DFT results

With HSE06, we obtain for Li3CuB3O7 (#2) a theoretical direct gap Eg^dir of 4.54 eV.
Calculations on the (311) surface of CdV2O4 (#227) with r2SCAN yield a surface energy of 1.32 J m⁻².
Calculations on Fe2GaAl (#47) with r2SCAN yield a V/N of 13.0 Å³/atom.
Calculations on BaVF6 (#2) with r2SCAN+U yield a theoretical density of 4.52 g cm⁻³ and a formation energy ΔEcp relative to the most competing phases of -91 meV atom⁻¹.
Calculations on Pb4TiO6 (#9) with G0W0 with spin-orbit coupling yield a theoretical band gap of 3.32 eV.
With HSE06, we obtain for NaScHfO4 (#26) a theoretical band gap of 5.83 eV.
With HSE06, we obtain for K2AuP (#63) a theoretical band gap of 1.49 eV.
Calculations on BaCdS2 (#62) with HSE06 yield a theoretical direct gap Eg^dir of 2.66 eV.
Calculations on HfCuGeAs (#129) with derived from the RPA on the volume (on r2SCAN's orbitals) yield a mass density ρ within the random phase approximation (RPA) of 9.94 g cm⁻³.
With HSE06, we obtain for Bi2MnScO6 (C2/c) a net magnetization of 0.00 μB per atom.
With PBEsol, we obtain for low-temperature Mn4Al11 (remark: the magnetic order is undecided) a net magnetization of 0.00 μB per atom.
Calculations on SiICl2 (#2) with rev-vdW-DF2 yield a net magnetization of 0.00 μB per atom.
With r2SCAN+U, we obtain for hollandite-type RbCr4O8 a theoretical band gap of 0.00 eV.
Calculations on BaV3O8 (#11) with r2SCAN+DMFT at 600 K, paramagnetic yield a largest instantaneous local magnetic moment along one axis from DMFT of 1.57 Bohr magnetons and a DMFT long-time local moment along one axis in the paramagnetic state, maximum over sites of 0.95 Bohr magnetons.
With r2SCAN+DMFT at 600 K, we obtain for CaNiBN (#129) a magnetic-ion share of the DMFT DOS at the gap edge where that share is smaller (0 if gapless or if a wide band sets the gap) of 0.00 %.
With r2SCAN, we obtain for MnPdGe (#189) a theoretical density of 8.42 g cm⁻³, a formation energy ΔEcp relative to the most competing phases of -23 meV atom⁻¹, a cohesive energy (E_coh) of 4.14 eV per atom and a density of states at the Fermi energy of 0.41 per eV per atom.
With r2SCAN, we obtain for K2NaAs (#194) a formation energy per atom of -0.52 eV per atom.
Calculations on Zr2TiN2 (#166) with r2SCAN (remark: the magnetic order is undecided) yield a largest local moment of 0.03 Bohr magnetons, a magnetisation μ0M of 0.03 T and an abs((N_↑ − N_↓)/(N_↑ + N_↓)) at EF of 15 %.
With r2SCAN, we obtain for the (110) surface of Pd5P (C2/m) a work function φ of 4.92 eV.
With AFQMC on cohesion (with the RPA's size correction), we obtain for sinoite (Si2ON2) an AFQMC cohesive energy of 6.23 eV per atom and a proportion of the cohesion energy arising from correlation effects of 34 %.
Calculations on Al2SnO4 (#40) with r2SCAN+rVV10 yield a V/N of 13.8 Å³/atom.
With r2SCAN, we obtain for Sc12Co6Al (Im-3) a largest local moment of 0.83 Bohr magnetons, a magnetisation μ0M of 0.03 T, an abs((N_↑ − N_↓)/(N_↑ + N_↓)) at EF of 32 % and an energy advantage of parallel spin alignment over the best alternative arrangement of 14 meV per magnetic atom.
With r2SCAN, we obtain for the (10-14) surface of ZrTaC2 (#166) a work function φ of 3.44 eV.
Calculations on wolframite-type MgWO4 (P2/c) (gap: HSE06, wavelength: 589, thickness: 500) with r2SCAN+U with independent particles and HSE06's gap yield a polarization-dependent absorption edge shift of 0.20 eV, an absorption coefficient at 589 nm of 0.00 per μm, a photovoltaic efficiency limit for an absorber thickness of 500 nm of 0.0 %, a high-frequency dielectric constant ε∞ in the independent-particle approximation of 4.36 and an Abbe number Vd of 28.3.